Calculated properties

crystal	case	functional	remark	result
Ta(CH<sub>3</sub>O)<sub>5</sub>(NH<sub>2</sub>)(ads) on nitrogen-terminated ε-TaN(10-11)	-	rev-vdW-DF2	some starts fell apart, so it may be short-lived	nearest-neighbour distance from adsorbate Ta to surface Ta 3.22 angstrom; minimum bond length from adsorbed-species oxygen to surface tantalum 2.11 angstrom; minimum bond length from adsorbed-species nitrogen to surface tantalum 2.20 angstrom; length of the longest Ta-O bond within the adsorbed species 2.33 angstrom; length of the longest C-O bond within the adsorbed species 1.46 angstrom; Ta–N bond length in the adsorbate 2.16 angstrom
TaCl4 adsorbed on Al-terminated Al3Ta(110) precovered with 4.3 I per nm²	1.4 nm² cell	rev-vdW-DF2	the layer rearranges into a higher form than its reference, and a lower one may exist; an adsorbed state may be short-lived	nearest-neighbour distance from adsorbate Ta to surface Ta 2.76 angstrom; minimum bond length from adsorbed-species tantalum to surface aluminum 2.97 angstrom; minimum bond length from adsorbed-species chlorine to surface aluminum 2.32 angstrom; length of the longest Ta-Cl bond within the adsorbed species 2.54 angstrom